[PW91] MoRh intermetallic [No. 187]: electronic density of states near the Fermi level (within about 0.2 eV) = 0.936 states/eV per atom, average band velocity magnitude at E_F = 4.883 10⁵ m/s
[CHGNet 0.3.0 (machine-learned potential)] beta-TaNO [P21/c], -3.6% uniaxial strain along [001], other dimensions held: min. optical phonon freq. at Γ (imag. as negative) = 96.62 1/cm
[PBE] vanadium platinum sulfide (VPt3S8) [No. 10]: electronic density of states near the Fermi level (within about 0.4 eV) = 0.338 states/eV per atom, spin polarization near the Fermi level = 61.76 %, maximum local spin moment = 1.214 μB
[PBEsol] lead rhodium arsenide (PbRhAs2) [No. 160], P = 4 GPa: lattice constant a = 3.847 Å, unit-cell parameter c = 22.21 Å, density = 8.050 g/cm3, nearest-neighbor distance averaged over all atoms = 2.429 Å, average distance from the Rh site to its 4 nearest neighbors = 2.337 Å
[SevenNet-l3i5+D3(BJ) (machine-learned potential)] Mg3Cd3S4Se2 [Cm], +2.25% shear strain between [010] and [001]: elastic strain energy = 1.010 meV per atom, shear stress τ = 0.733 GPa
[PBEsol] Ga3PAs2 [No. 156]: bulk modulus B_0 = 74 GPa
[r²SCAN] NbNBr [No. 31]: volume per atom = 22.7 Å³ per atom
[PBE+D3(BJ)] Na2BiSbO6 [No. 146], under biaxial strain of +1% in the (0001) plane (remark: doubtful): reciprocal of the direction-averaged inverse hole effective mass = 5.498 mₑ